First-principles data

LAK on r²SCAN geometries predicts that an In atom (with a share of the trapped electrons; neighbours O at 2.14, 2.14, 2.20 and 2.31 Å; nearest metal Ga at 2.78 Å; 1.9 Å from the defect) at an O vacancy (charge 0; the missing O was bonded to 1 In, 1 Ga and 1 Zn; nearest metals Ga at 1.5 Å, In at 1.9 Å, Zn at 2.2 Å, Ga at 3.3 Å and Ga at 3.4 Å) in amorphous InGaZnO4 of low density (4.75 g/cm³) (remark: such values missed their lab check, which had only other elements; a learned potential made the glass; the sign means little, as η is near 1) has a ¹¹⁵In quadrupolar coupling constant C_Q of 216 MHz and a quadrupole asymmetry parameter η of 0.91.
HSE06 on r²SCAN geometries gives an In atom (bonded to 5 O at 2.07 to 2.17 Å) in amorphous 3:2:1 indium-gallium-zinc oxide (quenched structure 2, no defects) (remark: such values missed their lab check, which had only other elements; a learned potential made the glass) a ¹¹⁵In quadrupolar coupling constant C_Q of 207 MHz.
HSE06 on r²SCAN geometries gives an In atom (bonded to 5 O; to 6 O without the defect; 2.31 Å from the defect) at an O vacancy holding one H (charge -1; as H on metal; the missing O was bonded to 3 In and 1 Zn; nearest metals In at 1.7 Å, In at 2.3 Å, In at 2.5 Å, In at 2.5 Å and Zn at 3.5 Å) in amorphous In-Zn oxide (In:Zn = 1:1) (remark: such values missed their lab check, which had only other elements; a learned potential made the glass; it may ionize in a larger cell; metals trap two of the electrons, and in HSE06 such forms are almost never as stable as charge +1) a ¹¹⁵In quadrupolar coupling constant C_Q of 273 MHz.
LAK on r²SCAN geometries gives an In atom (with a share of the trapped electrons; neighbours O at 2.14, 2.21 and 2.26 Å; nearest metal Ga at 3.13 Å; 1.3 Å from the defect) at an O vacancy (charge 0; the missing O was bonded to 2 In and 1 Zn; nearest metals In at 1.3 Å, In at 2.2 Å, Zn at 2.8 Å, Ga at 3.2 Å and In at 3.5 Å) in amorphous 3:1:1 indium-gallium-zinc oxide (remark: such values missed their lab check, which had only other elements; a learned potential made the glass; includes a lasting rearrangement of the glass; the sign means little, as η is near 1) a ¹¹⁵In quadrupolar coupling constant C_Q of -309 MHz and a quadrupole asymmetry parameter η of 0.84.
r²SCAN predicts that an In atom (bonded to 4 O; to 5 O without the defect; 2.22 Å from the defect) at an O vacancy (charge +2; the missing O was bonded to 1 In, 1 Ga and 1 Zn; nearest metals Zn at 2.2 Å, In at 2.2 Å, Ga at 2.3 Å, Zn at 3.3 Å and In at 3.4 Å) in amorphous 4:2:3 indium-gallium-zinc oxide (remark: such values missed their lab check, which had only other elements; a learned potential made the glass) has a ¹¹⁵In quadrupolar coupling constant C_Q of 276 MHz and a quadrupole asymmetry parameter η of 0.43.
LAK on r²SCAN geometries gives an In atom (bonded to 5 O at 2.05 to 2.40 Å) in amorphous In-Zn oxide (In:Zn = 1:3) (defect-free, quenched sample 2) (remark: such values missed their lab check, which had only other elements; a learned potential made the glass) a ¹¹⁵In quadrupolar coupling constant C_Q of -165 MHz.
r²SCAN gives an In atom (bonded to 5 O; to 6 O without the defect; 3.53 Å from the defect) at an O vacancy (charge +2; the missing O was bonded to 3 In; nearest metals In at 2.2 Å, In at 2.5 Å, Ga at 2.7 Å, Zn at 2.7 Å and Zn at 2.8 Å) in amorphous In-Ga-Zn oxide (In:Ga:Zn = 2:1:1) (remark: such values missed their lab check, which had only other elements; a learned potential made the glass; includes a lasting rearrangement of the glass) a ¹¹⁵In quadrupolar coupling constant C_Q of -328 MHz and a quadrupole asymmetry parameter η of 0.84.
HSE06 on r²SCAN geometries predicts that an In atom (bonded to 6 O; 3.50 Å from the defect) at an O vacancy holding two H (charge 0; as two H on metals; the missing O was bonded to 1 In and 3 Zn; nearest metals Zn at 1.9 Å, Zn at 1.9 Å, In at 2.1 Å, Zn at 2.2 Å and In at 3.6 Å) in amorphous In-Ga-Zn oxide (In:Ga:Zn = 5:1:6) (remark: such values missed their lab check, which had only other elements; a learned potential made the glass) has a ¹¹⁵In quadrupolar coupling constant C_Q of -171 MHz.
LAK on r²SCAN geometries gives an In atom (bonded to 5 O at 2.07 to 2.21 Å) in amorphous 10:1:1 indium-gallium-zinc oxide (quenched structure 2, no defects) (remark: such values missed their lab check, which had only other elements; a learned potential made the glass) a ¹¹⁵In quadrupolar coupling constant C_Q of 351 MHz.
LAK on r²SCAN geometries gives an In atom (bonded to 6 O; 3.84 Å from the defect) at interstitial H (charge +1; as a hydroxyl; nearest metals Ga at 2.3 Å, Ga at 2.4 Å, Ga at 2.6 Å, Zn at 2.7 Å and In at 2.7 Å) in amorphous In-Ga-Zn oxide (In:Ga:Zn = 2:2:1) (remark: such values missed their lab check, which had only other elements; a learned potential made the glass) a ¹¹⁵In quadrupolar coupling constant C_Q of 127 MHz.
LAK on r²SCAN geometries predicts that an In atom (bonded to 5 O; 3.31 Å from the defect) at an O vacancy holding two H (charge +2; as one H on metal and a hydroxyl; the missing O was bonded to 2 In, 1 Ga and 1 Zn; nearest metals Ga at 1.7 Å, In at 2.2 Å, Zn at 2.6 Å, In at 2.7 Å and Ga at 3.7 Å) in amorphous In-Ga-Zn oxide (In:Ga:Zn = 1:3:2) (remark: such values missed their lab check, which had only other elements; a learned potential made the glass; the sign means little, as η is near 1) has a ¹¹⁵In quadrupolar coupling constant C_Q of 201 MHz.
LAK on r²SCAN geometries gives an In atom (bonded to 6 O at 2.08 to 2.53 Å) in amorphous In-Ga oxide (In:Ga = 3:1) (defect-free, quenched sample 1) (remark: such values missed their lab check, which had only other elements; a learned potential made the glass) a ¹¹⁵In quadrupolar coupling constant C_Q of 269 MHz.
LAK on r²SCAN geometries predicts that an In atom (bonded to 5 O and 1 H; to 6 O without the defect; 2.00 Å from the defect) at an O vacancy holding one H (charge +1; as H on metal; the missing O was bonded to 3 In; nearest metals In at 2.0 Å, In at 2.1 Å, In at 2.8 Å, In at 3.3 Å and In at 3.7 Å) in a-In-Zn-O (cation ratio In:Zn = 2:1) (remark: such values missed their lab check, which had only other elements; a learned potential made the glass; the sign means little, as η is near 1) has a ¹¹⁵In quadrupolar coupling constant C_Q of 108 MHz.
LAK on r²SCAN geometries gives an In atom (bonded to 5 O and 1 H; to 5 O without the defect; 1.83 Å from the defect) at an O vacancy holding one H (charge -1; as H on metal; the missing O was bonded to 3 In and 1 Zn; nearest metals Zn at 1.7 Å, In at 2.1 Å, In at 2.4 Å, In at 2.5 Å and In at 3.5 Å) in amorphous 3:1:2 indium-gallium-zinc oxide (remark: such values missed their lab check, which had only other elements; a learned potential made the glass; it may ionize in a larger cell; metals trap two of the electrons, and in HSE06 such forms are almost never as stable as charge +1) a ¹¹⁵In quadrupolar coupling constant C_Q of -197 MHz.
r²SCAN with semicore states predicts that an In atom (bonded to 5 O at 2.00 to 2.24 Å) in a-In-Zn-O (cation ratio In:Zn = 5:1) (quenched structure 2, no defects) (remark: such values missed their lab check, which had only other elements; a learned potential made the glass) has a ¹¹⁵In quadrupolar coupling constant C_Q of -223 MHz.
LAK on r²SCAN geometries predicts that an In atom (bonded to 5 O; to 6 O without the defect; 2.42 Å from the defect) at an O vacancy (charge +2; the missing O was bonded to 3 In and 1 Zn; nearest metals In at 2.3 Å, In at 2.4 Å, In at 2.4 Å, Zn at 2.7 Å and Ga at 3.6 Å) in amorphous 4:1:1 indium-gallium-zinc oxide (remark: such values missed their lab check, which had only other elements; a learned potential made the glass; includes a lasting rearrangement of the glass) has a ¹¹⁵In quadrupolar coupling constant C_Q of 256 MHz.
HSE06 on r²SCAN geometries gives an In atom (bonded to 6 O at 2.09 to 2.41 Å) in amorphous In-Ga-Zn oxide (In:Ga:Zn = 2:3:1) (defect-free, quenched sample 2) (remark: such values missed their lab check, which had only other elements; a learned potential made the glass) a ¹¹⁵In quadrupolar coupling constant C_Q of -264 MHz.
HSE06 on r²SCAN geometries gives an In atom (bonded to 7 O at 2.19 to 2.37 Å) in a-In-Ga-O (cation ratio In:Ga = 1:1) (quenched structure 4, no defects) (remark: such values missed their lab check, which had only other elements; a learned potential made the glass) a ¹¹⁵In quadrupolar coupling constant C_Q of 115 MHz.
LAK on r²SCAN geometries predicts that an In atom (bonded to 5 O; 3.89 Å from the defect) at interstitial H (charge +1; as a hydroxyl; nearest metals In at 2.7 Å, In at 2.7 Å, In at 2.7 Å, In at 2.8 Å and In at 2.9 Å) in glassy In₂O₃ (remark: such values missed their lab check, which had only other elements; a learned potential made the glass) has a ¹¹⁵In quadrupolar coupling constant C_Q of 133 MHz.